r2SCAN run on orthorhombic Cu2CoPtAl4 (Cmmm) finished: N(E) within ~0.2 eV of EF = 0.218 states/eV per atom, spin polarisation in the vicinity of the Fermi level = 1.57 %, largest on-site spin moment = 1.114 Bohr magnetons
PBEsol run on hexagonal Cu2OS (P-6m2), P = 10 GPa finished: N(E) within ~0.2 eV of EF = 0.729 states/eV per atom, average Fermi velocity = 2.781 10⁵ m/s
PBE run on cubic SrCd (Pm-3m) finished: N(E) within ~0.2 eV of EF = 0.720 states/eV per atom, average Fermi velocity = 5.732 10⁵ m/s
r2SCAN run on orthorhombic FeCoPdNi (Pmmm) finished: N(E) within ~0.2 eV of EF = 0.526 states/eV per atom, spin polarisation in the vicinity of the Fermi level = -51.26 %, largest on-site spin moment = 3.294 Bohr magnetons
PBEsol run on hexagonal ordered W0.8Mo0.2N (P-6m2) finished: N(E) within ~0.2 eV of EF = 0.518 states/eV per atom
PBEsol run on hexagonal VMoN2 (P63/mmc), +0.8% (0001) biaxial strain finished: N(E) within ~0.2 eV of EF = 0.320 states/eV per atom
revTPSS run on tetragonal HfTa2Nb2N5 (I4mm), +0.8% (001) biaxial strain (remark: doubtful) finished: N(E) within ~0.2 eV of EF = 0.369 states/eV per atom
LAK run on orthorhombic Re3B (Cmcm), P = 5 GPa finished: N(E) within ~0.2 eV of EF = 0.511 states/eV per atom
PBEsol run on trigonal GaTaCGe (P3m1) finished: N(E) within ~0.2 eV of EF = 0.417 states/eV per atom
revTPSS run on hexagonal BAs (P63/mmc) finished: N(E) within ~0.2 eV of EF = 0.313 states/eV per atom, average Fermi velocity = 11.37 10⁵ m/s, energy difference ΔE with respect to the zincblende phase = 907.6 meV atom⁻¹
AM05 run on TaSe2, two-dimensional (2D) nanosheet finished: N(E) within ~0.2 eV of EF = 0.806 states/eV per atom
rev-vdW-DF2 run on hexagonal ZnGeN2 (P-6m2) finished: N(E) within ~0.2 eV of EF = 0.398 states/eV per atom, average Fermi velocity = 3.316 10⁵ m/s
PBE run on orthorhombic TaRuRhCo (Pmmm), +3% axial strain along [010] at fixed cross-section finished: N(E) within ~0.2 eV of EF = 0.937 states/eV per atom, average Fermi velocity = 3.671 10⁵ m/s
PBE run on HfMoS4 (Pm), on the lattice of WMoS4 finished: N(E) within ~0.2 eV of EF = 0.493 states/eV per atom
PBE run on tetragonal SrMnIn2 (I4/mmm) (remark: not the ground state) finished: N(E) within ~0.2 eV of EF = 0.770 states/eV per atom, spin polarisation in the vicinity of the Fermi level = -14.70 %, largest on-site spin moment = 3.789 Bohr magnetons
PBE run on Li2NiIn (F-43m), +1.2% biaxial strain in the (111) plane finished: N(E) within ~0.2 eV of EF = 0.463 states/eV per atom, average Fermi velocity = 6.821 10⁵ m/s